Formula	System	Theory	Remark	Concentration of defects at which the phonon thermal conductivity at 300 K falls by 10% [cm⁻³]	Concentration of defects at which the phonon thermal conductivity at 300 K falls by 50% [cm⁻³]
beta-silicon carbide	niobium at the carbon position, net charge +3, off-centre Nb in the optimised geometry, akin to an interstitial with an adjacent vacancy, scattering by mobile carriers omitted	r2SCAN + T-matrix and Boltzmann transport	this method missed its lab check on dopants that give free carriers; the defect's scattering is probably a little low; may not be converged in the phonon mesh	1.4e+18	2.7e+19